{"formula": "ZrAl3-type Pd3Tl", "sg": "I4/mmm", "case": "+1.5% biaxial strain in the (110) plane", "xc": "DFT (PBEsol)", "strain energy [meV atom⁻¹]": 4.556, "direction-averaged in-plane stress σip (positive for tension) [GPa]": 3.022}
{"formula": "WTaGeSi3", "sg": "No. 99", "case": "+6.75% shear deformation between [100] and [001]", "xc": "PET-OMat-S (machine-learned potential)", "strain energy [meV atom⁻¹]": 33.02, "stress in shear [GPa]": 10.70}
{"formula": "lithium metatantalate (LiTaO3)", "sg": "No. 63", "case": "-3% (100) biaxial strain", "xc": "DFT (PBEsol)", "strain energy [meV atom⁻¹]": 17.33, "direction-averaged in-plane stress σip (positive for tension) [GPa]": -6.809}
{"formula": "Li2PdO2", "sg": "No. 71", "case": "-1.5% [010] uniaxial strain", "xc": "MACE-MPA-0 (machine-learned potential)", "strain energy [meV atom⁻¹]": 0.889, "uniaxial stress (tension positive) [GPa]": -1.762}
{"formula": "Ti2Ni2GeSi3", "sg": "No. 6", "case": "+1% (001) biaxial strain", "xc": "PET-OMat-S (machine-learned potential)", "strain energy [meV atom⁻¹]": 1.559, "direction-averaged in-plane stress σip (positive for tension) [GPa]": 1.731}
{"formula": "FeAg", "sg": "No. 166", "case": "-0.8% (10-10) biaxial strain", "xc": "EAM (force field)", "strain energy [meV atom⁻¹]": 1.155, "direction-averaged in-plane stress σip (positive for tension) [GPa]": -1.554}
{"formula": "Ag3AuI4", "sg": "No. 156", "case": "-1.5% (0001) biaxial strain", "xc": "PBE+D3(BJ)", "strain energy [meV atom⁻¹]": 2.544, "direction-averaged in-plane stress σip (positive for tension) [GPa]": -0.892}
{"formula": "InGaSSe", "sg": "No. 164", "case": "+3.6% (0001) biaxial strain", "xc": "PET-MAD-S 1.6+D3(BJ) (machine-learned potential)", "strain energy [meV atom⁻¹]": 19.23, "direction-averaged in-plane stress σip (positive for tension) [GPa]": 3.173}
{"formula": "B1 calcium monosulfide", "case": "-1% [001] uniaxial strain", "xc": "PET-OMAD-S (machine-learned potential)", "strain energy [meV atom⁻¹]": 0.930, "uniaxial stress (tension positive) [GPa]": -1.352}
{"formula": "Li8SiGeO8", "sg": "No. 38", "case": "-0.8% [010] uniaxial strain", "xc": "DFT (PBEsol)", "strain energy [meV atom⁻¹]": 0.348, "uniaxial stress (tension positive) [GPa]": -1.158}
{"formula": "In2GaAlO6", "sg": "No. 8", "case": "-1% (001) biaxial strain", "xc": "SevenNet-0 (machine-learned potential)", "strain energy [meV atom⁻¹]": 1.471, "direction-averaged in-plane stress σip (positive for tension) [GPa]": -1.986}
{"formula": "Cs2NaFeF6", "sg": "No. 225", "case": "-4.5% (001) biaxial strain", "xc": "SevenNet-0 (machine-learned potential)", "strain energy [meV atom⁻¹]": 12.16, "direction-averaged in-plane stress σip (positive for tension) [GPa]": -2.628}
{"formula": "AuAg9In2", "sg": "Cmmm", "case": "-0.8% uniaxial strain along [100]", "xc": "DFT (PBEsol)", "remark": "doubtful", "strain energy [meV atom⁻¹]": 0.512}
{"formula": "CsCu3S2", "sg": "No. 164", "case": "-3% [1-100] uniaxial strain", "xc": "PET-MAD-S 1.6 (machine-learned potential)", "strain energy [meV atom⁻¹]": 0.838, "uniaxial stress (tension positive) [GPa]": -0.317}
{"formula": "LuAgZnP2", "sg": "P3m1", "case": "+1% uniaxial strain along [0001]", "xc": "DFT (PBEsol)", "strain energy [meV atom⁻¹]": 0.653, "uniaxial stress (tension positive) [GPa]": 1.191}
{"formula": "half-Heusler LuNiBi", "sg": "F-43m", "case": "-1.5% biaxial strain in the (001) plane, other dimensions held", "xc": "DFT (PBEsol)", "strain energy [meV atom⁻¹]": 8.023, "direction-averaged in-plane stress σip (positive for tension) [GPa]": -3.897}
{"formula": "MgZnAl4O8", "sg": "Cm", "case": "+1.5% biaxial strain in the (001) plane, other dimensions held", "xc": "SevenNet-l3i5 (machine-learned potential)", "strain energy [meV atom⁻¹]": 5.599, "direction-averaged in-plane stress σip (positive for tension) [GPa]": 5.767}
{"formula": "Mg4SeTe3", "sg": "No. 156", "case": "-0.5% (0001) biaxial strain", "xc": "PW91", "strain energy [meV atom⁻¹]": 0.366, "direction-averaged in-plane stress σip (positive for tension) [GPa]": -0.348}
{"formula": "demicheleite-(I) (BiSI)", "sg": "Pnma", "case": "+3% uniaxial strain along [010], other dimensions held", "xc": "PBE+D3(BJ)", "strain energy [meV atom⁻¹]": 4.731, "uniaxial stress (tension positive) [GPa]": 1.647}
{"formula": "CuGaW2O8", "sg": "P2", "case": "-2% uniaxial strain along [100]", "xc": "PET-OMat-S (machine-learned potential)", "strain energy [meV atom⁻¹]": 2.139, "uniaxial stress (tension positive) [GPa]": -3.033}
{"formula": "Si2GeC", "sg": "P63mc", "case": "+4.5% biaxial strain in the (0001) plane", "xc": "r²SCAN+SOC", "remark": "doubtful: it includes the strain energy of another functional's geometry", "strain energy [meV atom⁻¹]": 52.01}
{"formula": "GaAl2PAs2", "sg": "No. 119", "case": "+2% (001) biaxial strain", "xc": "PBE+D3(BJ)", "strain energy [meV atom⁻¹]": 6.048, "direction-averaged in-plane stress σip (positive for tension) [GPa]": 2.170}
{"formula": "ZrTi2PdSi4", "sg": "No. 6", "case": "-1.5% [010] uniaxial strain", "xc": "PET-MAD-S 1.6 (machine-learned potential)", "strain energy [meV atom⁻¹]": 1.703, "uniaxial stress (tension positive) [GPa]": -2.335}
{"formula": "In4P2AsSb", "sg": "P-4m2", "case": "+1.5% biaxial strain in the (001) plane", "xc": "PW91", "strain energy [meV atom⁻¹]": 2.459, "direction-averaged in-plane stress σip (positive for tension) [GPa]": 1.040}
{"formula": "tin(II) oxide (SnO)", "case": "two-dimensional crystal, isotropic in-plane strain of +2.4%", "xc": "r2SCAN meta-GGA", "strain energy [meV atom⁻¹]": 10.62, "mean in-plane stress (σxx + σyy)/2 (negative in compression) [N/m]": 1.883}
{"formula": "Ga2AlAs3", "sg": "No. 156", "case": "-2.25% (0001) biaxial strain", "xc": "GFN1-xTB (tight binding)", "strain energy [meV atom⁻¹]": 9.402, "direction-averaged in-plane stress σip (positive for tension) [GPa]": -3.045}
{"formula": "ScInYGaN4", "sg": "No. 10", "case": "+0.8% [100] uniaxial strain", "xc": "DFT (PBEsol)", "strain energy [meV atom⁻¹]": 0.563, "uniaxial stress (tension positive) [GPa]": 2.093}
{"formula": "In2SeS", "sg": "No. 164", "case": "-4.5% (0001) biaxial strain", "xc": "PET-OMAD-S+D3(BJ) (machine-learned potential)", "strain energy [meV atom⁻¹]": 32.07, "direction-averaged in-plane stress σip (positive for tension) [GPa]": -4.677}
{"formula": "TiRuO3", "sg": "No. 161", "case": "+2% [0001] uniaxial strain", "xc": "DFT (PBEsol)", "strain energy [meV atom⁻¹]": 2.405, "uniaxial stress (tension positive) [GPa]": 4.049}
{"formula": "LaYAl2O6", "sg": "R32", "case": "+1% uniaxial strain along [0001], other dimensions held", "xc": "SevenNet-l3i5+D3(BJ) (machine-learned potential)", "strain energy [meV atom⁻¹]": 1.173, "uniaxial stress (tension positive) [GPa]": 3.508}
{"formula": "CuAu-ordered InGaSb2", "case": "-2% [110] uniaxial strain", "xc": "DFT (PBEsol)", "strain energy [meV atom⁻¹]": 1.650, "uniaxial stress (tension positive) [GPa]": -0.839}
{"formula": "orthorhombic silicon(IV) selenide", "sg": "No. 72", "case": "+1% (100) biaxial strain", "xc": "SevenNet-0+D3(BJ) (machine-learned potential)", "remark": "doubtful: it relaxed to a cell whose proportions differ from the given one's by over 8%", "strain energy [meV atom⁻¹]": 0.628, "direction-averaged in-plane stress σip (positive for tension) [GPa]": 0.374}